Within PBEsol, ZrTi3O8 (C222) (+3% biaxial strain in the (010) plane) is found to have a calculated smallest direct gap of 1.985 eV.